Relaxed structures from a DFT study of F on S's site next to O on S's site in MoS2 (P63/mmc); 2H polytype, at the measured lattice

They can include metastable forms, forms that only their symmetry keeps from distorting, and reference structures, such as a clean host or a free molecule. Many lattices were held, and may come from another functional. Learned potentials proposed many of the starting structures, and made any amorphous part.

A supercell with the defect (1 F, 24 Mo, 1 O and 46 S atoms, charge -1), relaxed in r2SCAN:
72
Lattice="0 10.9777 0 9.507 -5.4889 0 -3.169 0 -12.324" pbc="T T T"
F 3.515 -2.036 -10.77
S 6.345 -1.833 -10.824
S 1.58 0.825 -10.756
S -1.583 0.903 -10.777
S 4.722 0.877 -10.82
S 0.008 3.647 -10.794
S 3.162 3.638 -10.795
S 6.342 3.646 -10.794
S -1.574 6.407 -10.8
S 1.6 6.442 -10.816
S 4.747 6.385 -10.816
S 0.068 9.19 -10.751
Mo 6.318 -3.657 -9.253
Mo 4.7 -0.996 -9.329
Mo 6.321 1.798 -9.262
Mo -1.594 4.571 -9.256
Mo 1.593 4.59 -9.256
Mo 4.742 4.572 -9.251
Mo 3.198 7.401 -9.326
Mo -0.007 1.828 -9.221
Mo 3.147 1.801 -9.241
Mo 0.01 7.333 -9.243
Mo -1.597 10.054 -9.218
Mo 1.575 -0.91 -9.115
O 3.13 -1.813 -8.261
S 6.269 -1.817 -7.715
S 4.731 0.809 -7.738
S -1.613 0.922 -7.682
S 6.309 3.631 -7.691
S -0.002 3.685 -7.691
S 3.162 3.653 -7.703
S -1.59 6.399 -7.706
S 4.697 6.449 -7.715
S 1.651 6.46 -7.734
S 1.585 0.937 -7.635
S -0.016 9.122 -7.639
S 6.338 -3.651 -4.639
S 1.592 -0.909 -4.636
S 4.751 -0.909 -4.636
S 7.925 -0.908 -4.64
S 0.001 1.837 -4.636
S 3.174 1.834 -4.635
S 6.338 1.835 -4.636
S 1.588 4.583 -4.635
S 4.755 4.583 -4.636
S 7.924 4.582 -4.635
S 0.005 7.326 -4.634
S 3.171 7.333 -4.634
Mo 7.923 -4.564 -3.082
Mo 3.173 -1.821 -3.074
Mo 6.341 -1.822 -3.085
Mo 1.587 0.922 -3.081
Mo 4.757 0.919 -3.079
Mo 7.924 0.92 -3.083
Mo 0.002 3.667 -3.082
Mo 3.172 3.664 -3.081
Mo 6.34 3.665 -3.083
Mo 1.59 6.412 -3.079
Mo 4.757 6.415 -3.082
Mo 0.005 9.157 -3.082
S 6.341 -3.647 -1.526
S 1.586 -0.906 -1.523
S 4.762 -0.91 -1.521
S 7.922 -0.91 -1.528
S 0 1.838 -1.527
S 3.172 1.835 -1.525
S 6.34 1.835 -1.527
S 1.588 4.581 -1.527
S 4.756 4.582 -1.528
S 7.924 4.581 -1.529
S 0.001 7.325 -1.528
S 3.173 7.327 -1.522

A supercell with the defect (1 F, 24 Mo, 1 O and 46 S atoms, charge -1), relaxed in HSE06:
72
Lattice="0 10.9777 0 9.507 -5.4889 0 -3.169 0 -12.324" pbc="T T T"
F 3.543 -2.05 -10.764
S 6.352 -1.836 -10.807
S -1.582 0.901 -10.756
S 4.722 0.881 -10.803
S 0.007 3.645 -10.777
S 3.164 3.642 -10.784
S 6.342 3.648 -10.777
S -1.576 6.404 -10.788
S 1.596 6.439 -10.801
S 4.751 6.383 -10.799
S 1.574 0.821 -10.726
S 0.067 9.195 -10.724
Mo 4.703 -0.996 -9.332
Mo 6.324 1.798 -9.263
Mo -1.593 4.572 -9.257
Mo 1.595 4.589 -9.258
Mo 4.741 4.57 -9.252
Mo 3.197 7.399 -9.329
Mo 6.319 -3.658 -9.25
Mo -0.009 1.83 -9.218
Mo 3.155 1.813 -9.245
Mo 0.005 7.323 -9.247
Mo -1.601 10.054 -9.215
Mo 1.571 -0.912 -9.091
O 3.127 -1.811 -8.274
S 4.732 0.813 -7.758
S 1.648 6.456 -7.753
S 6.268 -1.813 -7.735
S -1.613 0.921 -7.695
S 6.306 3.628 -7.707
S -0.001 3.686 -7.709
S 3.163 3.656 -7.718
S -1.592 6.397 -7.722
S 4.693 6.448 -7.735
S -0.031 9.106 -7.652
S 1.594 0.956 -7.649
S 6.338 -3.651 -4.622
S 1.591 -0.908 -4.62
S 4.751 -0.908 -4.62
S 7.925 -0.907 -4.623
S 0.001 1.837 -4.62
S 3.173 1.835 -4.619
S 6.339 1.835 -4.62
S 1.588 4.584 -4.619
S 4.755 4.583 -4.62
S 7.924 4.582 -4.62
S 0.005 7.326 -4.619
S 3.171 7.332 -4.618
Mo 7.923 -4.565 -3.082
Mo 3.172 -1.82 -3.075
Mo 6.34 -1.822 -3.085
Mo 1.587 0.922 -3.082
Mo 4.756 0.92 -3.08
Mo 7.925 0.922 -3.083
Mo 0.002 3.668 -3.082
Mo 3.172 3.666 -3.082
Mo 6.34 3.666 -3.083
Mo 1.589 6.413 -3.08
Mo 4.756 6.414 -3.082
Mo 0.004 9.157 -3.083
S 6.34 -3.648 -1.544
S 1.586 -0.906 -1.541
S 4.761 -0.909 -1.539
S 7.922 -0.908 -1.545
S 0.001 1.838 -1.545
S 3.172 1.836 -1.543
S 6.34 1.836 -1.543
S 1.587 4.581 -1.544
S 4.756 4.582 -1.545
S 7.924 4.582 -1.545
S 0.002 7.326 -1.544
S 3.173 7.327 -1.54

A supercell with the defect (1 F, 24 Mo, 1 O and 46 S atoms, charge -1), relaxed in PBEsol:
72
Lattice="0 10.9777 0 9.507 -5.4889 0 -3.169 0 -12.324" pbc="T T T"
F 3.541 -2.053 -10.775
S 6.35 -1.837 -10.82
S 1.574 0.824 -10.754
S -1.584 0.899 -10.774
S 4.724 0.878 -10.817
S 0.007 3.642 -10.792
S 3.16 3.632 -10.793
S 6.339 3.644 -10.791
S -1.574 6.403 -10.798
S 1.596 6.435 -10.811
S 4.747 6.375 -10.812
S 0.058 9.187 -10.75
Mo 6.318 -3.662 -9.253
Mo 4.698 -0.999 -9.332
Mo 6.321 1.797 -9.262
Mo -1.592 4.568 -9.256
Mo 1.59 4.584 -9.257
Mo 3.197 7.399 -9.329
Mo -0.01 1.825 -9.221
Mo 3.145 1.796 -9.242
Mo 4.741 4.565 -9.25
Mo 0.006 7.332 -9.243
Mo -1.602 10.051 -9.218
Mo 1.571 -0.917 -9.125
O 3.133 -1.819 -8.268
S 6.273 -1.819 -7.721
S 4.734 0.803 -7.745
S -1.616 0.918 -7.684
S 3.159 3.646 -7.707
S 6.307 3.626 -7.692
S -0.002 3.681 -7.693
S -1.591 6.396 -7.71
S 4.697 6.441 -7.721
S 1.653 6.453 -7.741
S 1.581 0.931 -7.642
S -0.02 9.121 -7.645
S 6.338 -3.646 -4.636
S 1.59 -0.902 -4.628
S 4.752 -0.904 -4.63
S 7.927 -0.904 -4.636
S 0.002 1.841 -4.632
S 3.173 1.838 -4.631
S 6.339 1.84 -4.632
S 1.589 4.588 -4.629
S 4.756 4.586 -4.631
S 7.925 4.586 -4.631
S 0.007 7.332 -4.629
S 3.171 7.335 -4.627
Mo 7.923 -4.56 -3.082
Mo 3.173 -1.816 -3.073
Mo 6.343 -1.818 -3.084
Mo 1.587 0.928 -3.078
Mo 4.757 0.925 -3.078
Mo 7.925 0.925 -3.083
Mo 0.003 3.671 -3.081
Mo 3.173 3.668 -3.08
Mo 6.341 3.67 -3.081
Mo 1.59 6.416 -3.076
Mo 4.758 6.419 -3.081
Mo 0.006 9.162 -3.079
S 6.342 -3.644 -1.529
S 1.587 -0.901 -1.524
S 4.761 -0.904 -1.524
S 7.924 -0.904 -1.531
S -0.001 1.843 -1.528
S 3.173 1.84 -1.526
S 6.341 1.839 -1.528
S 1.588 4.584 -1.528
S 4.756 4.586 -1.53
S 7.924 4.587 -1.531
S 0.001 7.329 -1.529
S 3.175 7.331 -1.523

A supercell with the defect (1 F, 24 Mo, 1 O and 46 S atoms, charge -1), relaxed in RPBE:
72
Lattice="0 10.9777 0 9.507 -5.4889 0 -3.169 0 -12.324" pbc="T T T"
F 3.515 -2.037 -10.811
S 6.347 -1.833 -10.833
S 1.581 0.822 -10.768
S -1.582 0.9 -10.789
S 4.724 0.882 -10.831
S 0.009 3.644 -10.806
S 3.161 3.634 -10.806
S 6.342 3.645 -10.805
S -1.573 6.404 -10.81
S 1.594 6.436 -10.826
S 4.747 6.379 -10.826
S 0.066 9.184 -10.764
Mo 6.319 -3.66 -9.253
Mo 4.697 -0.992 -9.328
Mo 6.322 1.798 -9.259
Mo -1.592 4.568 -9.252
Mo 1.591 4.586 -9.254
Mo 3.193 7.398 -9.326
Mo -0.006 1.825 -9.219
Mo 3.147 1.798 -9.237
Mo 4.743 4.567 -9.248
Mo 0.008 7.332 -9.238
Mo -1.597 10.051 -9.217
Mo 1.574 -0.917 -9.119
O 3.135 -1.818 -8.228
S 6.27 -1.819 -7.702
S 4.734 0.807 -7.723
S -1.614 0.92 -7.669
S 3.162 3.649 -7.688
S 6.31 3.629 -7.675
S -0.001 3.681 -7.675
S -1.591 6.396 -7.69
S 4.698 6.446 -7.703
S 1.652 6.455 -7.719
S 1.583 0.931 -7.622
S -0.017 9.123 -7.624
S 6.338 -3.647 -4.654
S 1.592 -0.906 -4.651
S 4.751 -0.907 -4.652
S 7.926 -0.906 -4.654
S 6.338 1.838 -4.65
S 4.755 4.585 -4.65
S 3.172 7.336 -4.65
S 0.001 1.84 -4.65
S 3.174 1.836 -4.65
S 1.588 4.585 -4.648
S 7.924 4.585 -4.649
S 0.005 7.329 -4.648
Mo 7.922 -4.561 -3.083
Mo 3.174 -1.818 -3.077
Mo 6.341 -1.82 -3.086
Mo 1.587 0.925 -3.082
Mo 4.757 0.922 -3.081
Mo 7.924 0.923 -3.085
Mo 0.002 3.67 -3.082
Mo 3.172 3.666 -3.083
Mo 6.34 3.668 -3.083
Mo 1.591 6.415 -3.081
Mo 4.757 6.418 -3.084
Mo 0.006 9.16 -3.083
S 6.34 -3.645 -1.514
S 1.587 -0.903 -1.512
S 4.761 -0.907 -1.509
S 7.922 -0.907 -1.515
S -0.001 1.84 -1.514
S 3.173 1.837 -1.513
S 6.339 1.837 -1.515
S 1.588 4.584 -1.515
S 4.756 4.585 -1.517
S 7.924 4.584 -1.518
S 0.001 7.328 -1.517
S 3.174 7.33 -1.512
